Formula & Symmetry & System & Functional & Average H–Y bond length over 4 bonds to the defect H [Å] \\
\hline
cubic Y2O3 & Ia-3 & Hf on Y's site next to interstitial H, charge -1, C1 symmetry & HSE06 at r2SCAN's lattice & 2.315 \\